- NbRhNi4 [F-43m], point defect Vac_Nb⁰, 24-atom cell: DFT (r2SCAN) mean outward displacement of first-shell atoms from the defect site 0.006 angstrom, maximum host-atom displacement 0.028 angstrom
- V11Ru [Immm], (001) surface, 12.5 Å film: hybrid DFT (HSE06) vacuum work function 4.96 eV
- RbHgF2Br [P2_1/m], (110) slab, 3.9 Å film: HISS calculated energy band gap 5.15 eV
- K2AgVS4 [C2/c], neutral S interstitial, 32-atom cell: DFT (LDA) calculated largest energy gap near the Fermi level 0.874 eV, calculated energy separation between the highest filled and lowest empty states 0.874 eV
- MgCdS2 [Cm]: SevenNet-0 (machine-learned potential) G_H 18.07 GPa, polycrystalline Young's modulus (Hill) 48.71 GPa, polycrystalline Poisson's ratio ν (Hill average) 0.348, polycrystalline longitudinal sound velocity 4.784 km s⁻¹, polycrystalline transverse sound velocity 2.308 km s⁻¹, θ_D^el 265.6 K
- Cs2MnCl4 [C2/m], point defect O_i⁰, 28-atom cell: DFT-PBEsol maximum host-atom displacement 0.757 angstrom
- Fe3GeTe2 [P6_3/mmc], point defect Te_i⁰, 36-atom cell: HSE06+D3(BJ) total spin moment m_s of the cell 48.56 μB, maximum local spin moment 3.168 μB
- CaZn3Al [I4mm], point defect In_Zn (4-fold site), 1 in 15: PET-OMat-S (machine-learned potential) substitutional energy 0.05 eV
- Sn4PtS10 [P-3m1], point defect Sb_S (site 3 of 5), 1 in 30: DFT (LDA) (remark: doubtful: it includes the strain energy of another functional's geometry) substitutional energy 2.16 eV
- LaY4Al2 [R-3m], (11-20) surface, 8.0 Å film: r2SCAN+SOC (remark: doubtful: it includes the strain energy of another functional's geometry) E_surf 1.07 J/m^2
- Y3AlN [Cmcm], point defect Vac_Y⁰ (14-fold site), 30-atom cell: DFT (r2SCAN) density of states within about 0.4 eV of the Fermi energy 0.653 states/eV per atom
- La3RuSn [P2_1/m], (010) slab, 7.2 Å film: DFT-PBEsol vacuum work function 2.32 eV
- Ti2Ni [I4/mcm]: DFT (r2SCAN) density of states within about 0.2 eV of the Fermi energy 1.342 states/eV per atom
- TaNb3Cr8 [P-4m2]: PET-OMat-S (machine-learned potential) G_H 63.87 GPa, polycrystalline Young's modulus (Hill) 174.7 GPa, max. Γ phonon freq. (computed cell) 394.0 cm⁻¹, alloy formation enthalpy from the Fd-3m parent compounds TaCr2 and NbCr2 -0.729 meV/atom, polycrystalline Poisson's ratio ν (Hill average) 0.368, polycrystalline longitudinal sound velocity 5.931 km s⁻¹
- Cd2Zn3S4Se [Imm2], (010) slab, 7.9 Å film: hybrid DFT (HSE06) IP 6.17 eV
- Ca2Pd2CuGe3 [Pm]: DFT (r2SCAN) (remark: doubtful: a label or description may not fit the structure that was computed) lattice constant a 4.233 angstrom, lattice parameter b 4.206 angstrom
- Ag2SiS3 [Cmc2_1], (100) slab, 17.1 Å film: hybrid DFT (HSE06) E_surf 0.11 J/m^2
- InGaAl2P4 [I-42m], (100) surface, 13.9 Å film: optB88-vdW (remark: doubtful: it includes the strain energy of another functional's geometry) E_surf 1.21 J/m^2
- CoPt2 [I4/mmm], (100) slab, 5.4 Å film: hybrid DFT (HSE06) (remark: doubtful: it includes the strain energy of another functional's geometry) E_surf 2.01 J/m^2
- Zr8Ni3Au [C222], point defect Cu_Ni (site 1 of 3), 1 in 9: hybrid DFT (HSE06) (remark: doubtful: it includes the strain energy of another functional's geometry) substitutional energy 0.75 eV
- Ba2V3O9 [P21], Br substituting for V (site 2 of 3), 1 in 6: AM05 (remark: doubtful) calculated largest energy gap near the Fermi level 2.283 eV
- Cd4ZnSeTe4 [I-4m2]: DFT-PBEsol m_e* 0.06 mₑ
- SrPd3Ga [P4/nmm]: SCAN (remark: doubtful) imaginary refractive index (589 nm) 3.278
- BeCdSi2As4 [I-4], point defect Au_Cd, 1 in 4: DFT-PBEsol substitutional energy 0.64 eV